TPSS run on CsMnFeO6 in P-31m (remark: not the ground state) finished: net magnetization = 0.44 Bohr magnetons per atom